Simulation summary

crystal; symmetry; system; theory; remark; result
In₂O₃ in the amorphous state; -; "O atom (bonded to 3 In; 2.64 Å from the defect) at interstitial H (charge -1; as a hydroxyl; nearest metals In at 2.6 Å, In at 2.7 Å, In at 2.8 Å, In at 3.5 Å and In at 3.6 Å)"; DFT (r2SCAN); "such values missed their lab check; a learned potential made the glass; the structure isn't a minimum in HSE06; it may ionize in a larger cell; metals trap two of the electrons, and in HSE06 such forms are almost never as stable as charge +1; includes a lasting rearrangement of the glass"; "¹⁷O quadrupolar coupling constant C_Q 4.34 MHz; η_Q 0.64"
regular Si–Si bond with 2 extra F near the interface of SiO₂ on Si₀.₇₅Ge₀.₂₅(001) strained to the silicon lattice; -; 1.5 Å from interface 1 on the Si₀.₇₅Ge₀.₂₅ side; DFT (r2SCAN); "one site in one model; includes a wider rearrangement of the stack; not checked against measurements"; energy released on binding 2 free F atoms at constant charge +2 10.45 eV
a Si dangling bond (backed by three C) near the interface of SiO2 on 4H-SiC(1-100); -; 0.2 Å into the 4H-SiC from interface 1, total charge 0, reaction: Si• + HF → Si-F + H; LC-ωPBE; "one path at one site in one model; the released atom ends up bonded, not free; a higher saddle may be missing; not checked against measurements"; E_a,fwd 1.07 eV
phosphosilicate glass (PSG) with P:Si = 1:8 (Si₃₂P₄O₇₄ model); -; reaction P-O + H2S → P-SH + H-O of one molecule with one P-O bond, for one 1.58 Å P–O bond chosen for a low-energy transition state, attacked P bonded to 4 O, leaving O bonded to 1 P and 1 Si with a bond angle of 143°; rev-vdW-DF2 on r2SCAN+rVV10 geometries; "the same calculation in r2SCAN+rVV10 missed its lab check on reaction energies; the glass is a bond-switching model"; overall reaction energy from the free gas molecule and guest-free glass to the product (negative if downhill) -0.10 eV
HBr on bare WC(0001) (W termination); -; coverage 1.14 × 10¹⁴ cm⁻², molecular state; r2SCAN+rVV10; at best metastable, as a reacted form is lower in r2SCAN+rVV10; "d_min(Br_ads-W_surf) 2.76 Å; largest Br-H bond length change, adsorbed minus free molecule 0.028 Å"
monoclinic Ga₂O₃; -; substitutional vanadium on the gallium site, charge 0, spin 1, on the Ga site with 6 O at a mean 2.00 Å, about Cs symmetry, nucleus: Ga with 6 O at 1.94 to 2.08 Å, 3.11 Å from the atom with the most spin, mean of 2 alike; r2SCAN on HSE06 geometries; "the isotropic part lacks core polarization; in a test radical the isotropic part was over 25% off the all-electron value"; "gallium-69 contact hyperfine constant 25.6 MHz; dipolar hyperfine coupling T(⁶⁹Ga) (A∥ = A_iso + 2T) 0.77 MHz"
bare Ru(0001); -; ordered monolayer of the phosphonic acid C12H11O3P (R-PO(OH)2 → RPO3H* + ½ H2, R = biphenyl-4-yl), 3.97 molecules per nm², 2 per cell; r2SCAN+rVV10 on rev-vdW-DF2 geometries; "this kind of calculation missed its lab check; such changes were mostly too negative"; ΔΦ -2.44 eV
surface obtained by adding 4.8 Cl atoms per nm² to bare Al(111); -; recoil ejection of AlCl from the surface, kick along the outward normal to the group fragment of 1 Al and 1 Cl as a whole with ligands that it shared with its neighbours, which has 9 Al-Al and 1 Cl-Al bonds to the surface and whose Al lies 5.60 Å below the highest atom, 0.83 nm² cell at 0 K, one trajectory after a recoil of 5.005 eV, the departing fragment being the kicked atoms with any ligands that hung on them, less any that have broken away; r2SCAN molecular dynamics; -; "maximum force holding the departing fragment back 2.97 eV/Å; Δz at F_max for the departing fragment 1.31 Å"
MgZnO₂:W (Pmc2₁, No. 26) with W substituting for 3.12% of the Mg (6.6×10²⁰ cm⁻³); -; ordered alloy host, neutral dopants in a periodic supercell, lattice fixed at undoped r2SCAN values, C_s site, without spin-orbit coupling; DFT (r2SCAN); "not checked against measurements; another form is close in energy, and other methods may prefer it"; "W contribution to the conduction band minimum 15 %; exchange splitting of the conduction band minimum (minority minus majority spin) -0.409 eV"
zero-bias junction of FE Hf₀.₅Zr₀.₅O₂(001) (Pca2_1) with Ti-terminated TiN(111) on both sides; -; 8 cation planes, ordered alloy model, TiN in the rock-salt structure strained to fit the film, abrupt interfaces with a single polar domain, P counted from cubic fluorite, top-interface first electrode plane with its metal swapped for Pt, polarized away from the top interface; TASK on r2SCAN+rVV10 geometries; "not checked against measurements; an electrode reconstructed; the film became distorted at an interface"; out-of-plane electric field E_z inside the film (negative if antiparallel to P) -12.9 MV/cm
CuAu-ordered Ga₀.₅Al₀.₅As; -; substitutional iridium on the gallium site (Ir_Ga), atomically ordered alloy; G0W0@r2SCAN + r2SCAN relaxation energies; "spin-orbit coupling matters here, and is left out; less sure for a partly filled d or f shell; a charge may not be stable; not converged with the cell's size; not checked against measurements"; trap level E_t − E_v (2+/+) 0.30 eV
ferroelectric orthorhombic HfO₂; -; hydrogen–titanium defect pair (Hᵢ–Ti_Hf), charge 0, C1 symmetry, atom: the defect's H, with 1 O, 1 Ti and 1 Hf as neighbours; DFT (r2SCAN); -; "largest wavenumber from the one-atom partial Hessian (rest of the lattice frozen) 3520 1/cm; second-highest vibrational wavenumber from the single-atom partial Hessian (all other atoms frozen) 871 1/cm; Einstein wavenumber along the softest principal axis (all other atoms fixed) 746 1/cm"
otherwise H-covered Si(001)-2×1; -; reaction P(SiH3)3(g) → P(SiH3)2* + SiH3* (dissociative adsorption) at neighbouring atoms of two dimers in one row (bare Si and bare Si), 2.36 nm² cell; r2SCAN+rVV10; -; "transition-state interatomic distance of the P–Si bond made in the reaction 2.30 Å; R(Si-Si) in the transition-state geometry, new bond 2.75 Å; d(P–Si) at the TS (bond cleaved) 2.38 Å; lower bound on ν_imag at the transition state 64 1/cm"
GeSe in the amorphous state; -; reaction Ge-Ge + HF → Ge-F + H-Ge of one molecule with one Ge-Ge bond, at one 2.5 Å bond picked for a low product, with the attacked Ge bonded to 3 Se and 1 Ge, and the leaving Ge to 4 Ge at angles of 82°, 107° and 112° to the bond; PBE0-D3(BJ) on r2SCAN+rVV10 geometries; "the same calculation in r2SCAN+rVV10 missed its lab check on reaction energies; a learned potential made the glass"; overall reaction energy from the free gas molecule and guest-free glass to the product (negative if downhill) -0.10 eV
bare GaN(10-10) surface; -; "Cl atom (in Cl4Si2; bonded to Si; one of 2 alike) of reacted Si2Cl6 (split into Cl4Si2 (on Ga and N) and 2 × Cl (on Ga)), θ = 1.01 nm⁻²"; r2SCAN+rVV10; other products may be lower; "interatomic distance between bonded Cl and Si atoms 2.02 Å; height above the topmost non-hydrogen atom of the adsorbate-free surface 3.3 Å"
B1 MgO; -; hydrogen–sodium defect pair (Hᵢ–Na_Mg), charge 0, Cs symmetry, local vibrational mode: the 3rd highest of 3, a bend or wag of H across its bond to O; HSE06 at r2SCAN's lattice; -; ω_harm 920 1/cm
an O vacancy in amorphous In-Zn oxide (In:Zn = 1:3); -; 153-atom sample no. 1; HSE06 + transition-state theory with r2SCAN prefactors; "a learned potential made the glass; not checked against measurements; corrected for the glass's own relaxation"; "log D (base 10, D in cm²/s) for the +2 charge state at 100 °C -20.9; log D (base 10, D in cm²/s) for the +2 charge state at 200 °C -16.7; log D (base 10, D in cm²/s) for the +2 charge state at 300 °C -14.0; log D (base 10, D in cm²/s) for the +2 charge state at 400 °C -12.2"
Mg substituting for one Si atom at a depth of 1.9 Å in Co/Si-terminated CoSi₂(110); -; -; rev-vdW-DF2; this method missed its lab check on pure metals; "substitution energy of Mg for Si relative to bulk Mg and bulk Si 1.25 eV; E_segr from a like site at 3.8 Å depth to this site (negative if exothermic) 0.12 eV"
bare InAs(110) surface; -; band of the symmetric Si-C stretch of CH3 bonded to Si (one mode per cell) at the reacting site after the step SiMe3(NMe2) → SiMe3* + NMe2*, cell covering 1.6 square nanometres; r2SCAN+rVV10; "not checked against measurements; the product may have lower forms"; I_IR per cell (E ⊥ surface) 3.8 km/mol
alpha-quartz SiO₂; P3₂21, trigonal; vacancy–sulfur defect pair (V_Si–S_O), charge state -1, total spin 1/2, approximate point group C1; r2SCAN on HSE06 geometries; this charge is never the stable one; "total net spin on oxygen atoms 0.42 electrons; total net spin on sulfur atoms 0.56 electrons; total net spin on silicon atoms 0.02 electrons"
adsorbate-free Ta(110) surface; -; ordered monolayer of the alcohol C8H18O (R-OH → RO* + ½ H2, R = octyl), 2-molecule cell, 5.21 molecules/nm²; BEEF-vdW on rev-vdW-DF2 geometries; "this kind of calculation missed its lab check; such changes were mostly too negative"; ΔΦ -2.59 eV
the reaction IrCp(CO)2* → IrCp(CO)* + CO* on Ir(111) precovered with 3.7 NH per nm²; -; 1.61 nm² cell; r2SCAN+rVV10//rev-vdW-DF2; "the same calculation in rev-vdW-DF2 missed its lab check on clean surfaces' barriers; an adsorbate's ring lies on the surface, and has nearly left its metal; the layer has a lower arrangement that the search missed; the search may have missed a lower arrangement of the layer"; energy barrier for the surface reaction from the adsorbed initial state 0.46 eV
amorphous Ga-Zn oxide (Ga:Zn = 1:1); -; "O atom (bonded to 2 Ga and 1 Zn; 2.80 Å from the defect) at interstitial H (charge -1; as a hydroxyl; nearest metals Zn at 2.4 Å, Ga at 2.5 Å, Ga at 2.6 Å, Zn at 2.7 Å and Ga at 3.0 Å)"; DFT (r2SCAN); "not checked against measurements; a learned potential made the glass; metals trap two of the electrons; includes a lasting rearrangement of the glass; without the cell's charged background, about 0.2 eV higher per unit of positive charge; with the core hole its sign may differ"; "initial-state oxygen 1s core-electron binding energy minus its mean value in the film without defects -0.67 eV; ΔE_B(O 1s, initial state) with respect to the same site in the defect-free cell 0.05 eV"
a-InGaZnO (In:Ga:Zn = 10:1:1); -; "O atom (bonded to 4 In; 3.18 Å from the defect) at an O vacancy with one H 2.1 Å away (charge -1; as H on metal; the missing O was bonded to 3 In and 1 Zn; the metals nearest to the vacant site are In at 1.6 Å, In at 1.8 Å, Zn at 2.4 Å, In at 2.8 Å and In at 3.5 Å)"; HSE06 on r2SCAN geometries; "such values missed their lab check; a learned potential made the glass; it may ionize in a larger cell; metals trap two of the electrons, and in HSE06 such forms are almost never as stable as charge +1; the sign means little, as η is near 1"; ¹⁷O quadrupolar coupling constant C_Q 1.19 MHz
non-crystalline Ga-Zn oxide of metal composition Ga:Zn = 1:5; -; "Zn atom (bonded to 3 O and 1 H; to 4 O without the defect; 1.74 Å from the defect) at an O vacancy holding two H (charge +2; as one H on metal and a hydroxyl; the missing O was bonded to 4 Zn; nearest metals Zn at 1.9 Å, Zn at 2.0 Å, Zn at 2.4 Å, Zn at 2.7 Å and Zn at 3.5 Å)"; DFT (r2SCAN); "such values missed their lab check; a learned potential made the glass"; "⁶⁷Zn NMR quadrupolar coupling parameter C_Q 21.8 MHz; η_Q 0.64"
non-crystalline In-Ga oxide of metal composition In:Ga = 3:1; -; "In atom (bonded to 5 O; to 6 O without the defect; 3.43 Å from the defect) at an O vacancy with one H 3.2 Å away (charge -1; as H on metal; the missing O was bonded to 4 In; the metals nearest to the vacant site are In at 1.8 Å, In at 1.8 Å, In at 2.4 Å, In at 3.8 Å and In at 3.8 Å)"; HSE06 on r2SCAN geometries; "such values missed their lab check, which had only other elements; a learned potential made the glass; metals trap two of the electrons, and in HSE06 such forms are almost never as stable as charge +1"; ¹¹⁵In quadrupole coupling C_Q (eQV_zz/h) 324 MHz
Nb₂O₅ in the amorphous state; -; reaction Nb-O + CH3OH → Nb-OCH3 + H-O of one molecule with one Nb-O bond, attack on the Nb of an NbO5 unit at one 3.39 Å bond chosen for a low saddle point, leaving O shared by 2 Nb at 113° and 134° to that bond; rev-vdW-DF2 on r2SCAN+rVV10 geometries; "the same calculation in r2SCAN+rVV10 missed its lab check on reaction energies; a learned potential made the glass; other bonds change too; the search is unsure in glasses with a metal; the attacked bond doesn't fully break; counted from a lower form of the glass"; overall reaction energy from the free gas molecule and guest-free glass to the product (negative if downhill) -0.51 eV
adsorbate-free Ti(0001) surface; -; ordered monolayer of the phosphonic acid C8H19O3P (R-PO(OH)2 → RPO3H* + ½ H2, R = octyl); rev-vdW-DF2; "not checked against measurements; r2SCAN+rVV10's magnetism here may be an artefact; a small difference, which magnifies errors; at one density or more, a packing with broken molecules is lower, so the layer may not last; at one density or more, without spin, though the layer may be magnetic; at one density or more, a packing that reacted further is lower, so the layer may not last"; differential reaction energy per molecule from 3.37 to 3.85 molecules/nm² (negative = favorable) -3.8 eV
HCOOH adsorbed on Rh(211) precovered with 2.8 CH2CHCH2 per nm²; -; 1.07 nm² cell; optB88-vdW//rev-vdW-DF2; the same calculation in rev-vdW-DF2 missed its lab check on clean surfaces; "binding energy to the surface (negative if bound) -0.66 eV; E_ads − E_ads(clean surface), positive if weaker 0.37 eV"
SiHCl(CH₃)₂ + Al(CH₃)₃ → SiH(CH₃)₃ + Al(CH₃)₂Cl (gas-phase ligand exchange); -; -; transition-state theory with Eckart tunneling on CCSD(T)//ωB97X-D3(BJ); not checked against measurements; "log10 k at 100 °C (high-pressure limit, k in cm³ molecule⁻¹ s⁻¹) -27.9; log10 k at 200 °C (high-pressure limit, k in cm³ molecule⁻¹ s⁻¹) -25.2; log10 k at 300 °C (high-pressure limit, k in cm³ molecule⁻¹ s⁻¹) -23.4; log10 k at 400 °C (high-pressure limit, k in cm³ molecule⁻¹ s⁻¹) -22.1"
Sb₂Te₃; -; recoiling Te atom, quintuple-layer tetradymite, 3 bonded Sb, 140 atoms at 0 K with the r2SCAN+rVV10 lattice, PKA direction roughly 3° from [11-20], 42° from pointing at a bonded neighbour, its line passing 0.2 Å from the Te atom 4.3 Å ahead, a single 8.29 eV recoil event; r2SCAN molecular dynamics; -; "distance of the primary knock-on atom (PKA) from its initial position at 77.48 fs 2.09 Å; distance of the primary knock-on atom (PKA) from its initial position at 120.87 fs 2.48 Å; distance of the primary knock-on atom (PKA) from its initial position at 180.87 fs 2.70 Å; distance of the primary knock-on atom (PKA) from its initial position at 263.37 fs 2.94 Å; distance of the primary knock-on atom (PKA) from its initial position at 390.87 fs 3.08 Å"
layered hexagonal Zn₀.₆₇Mg₀.₃₃O, held flat, with In substituted on 12.5% of cation sites and 6.25% of cation sites left vacant for charge compensation; -; unstressed, disorder represented by a single Zn₂₃Mg₁₆In₆O₄₈ quasirandom cell; HSE06 on r2SCAN+rVV10 geometries; this method missed its lab check; calculated electronic band gap (counting any defect levels) 2.8 eV